{"formula": "gaseous LaMe2(OH)⁻", "case": "doublet, anion of: hydroxodimethyllanthanum", "xc": "ωB97X-D3(BJ)", "La Hirshfeld charge [e]": 0.24, "Hirshfeld group charge of each methyl ligand [e]": -0.43, "charge on the hydroxy group from Hirshfeld population analysis [e]": -0.38, "La Hirshfeld spin population": 0.93, "spin population (Hirshfeld) of each Me ligand": 0.03, "Hirshfeld spin on the coordinated OH group": 0.01}
{"formula": "reaction TiCpCl2* → TiCpCl* + Cl* on Si-terminated C54-TiSi2(111)", "xc": "harmonic transition-state theory on r²SCAN+rVV10//rev-vdW-DF2", "remark": "the same calculation in rev-vdW-DF2 missed its lab check on barriers", "log10 k_fwd (s⁻¹) at 200 °C": 9.3, "log10 k_fwd (s⁻¹) at 300 °C": 9.9, "log10 k_fwd (s⁻¹) at 400 °C": 10.2, "log10 k_b (s⁻¹ per site, unit coverages) at 300 °C": 9.8}
{"formula": "LaGa2", "sg": "P6/mmm", "case": "r2SCAN structure", "xc": "DFT (PBEsol)", "remark": "the lattice has imaginary phonons at 295 K in one or more functionals", "areal ballistic conductance for transport normal to the (0001) plane [×10¹⁵ S/m²]": 0.363, "areal ballistic conductance for transport normal to the (10-10) plane [×10¹⁵ S/m²]": 0.457, "areal ballistic conductance for transport normal to the (11-20) plane [×10¹⁵ S/m²]": 0.458, "areal ballistic conductance for transport normal to the (10-11) plane [×10¹⁵ S/m²]": 0.441}
{"formula": "antipolar orthorhombic (Pbca) HfO2 with Sc on 12.5% of the cation sites and compensating vacancies on 3.12% of the O sites", "case": "stress-free, one quasi-random Hf28Sc4O62 cell", "xc": "HSE06 on r²SCAN+rVV10 geometries", "remark": "not checked against measurements", "computed band-gap energy (counting any defect levels) [eV]": 5.36}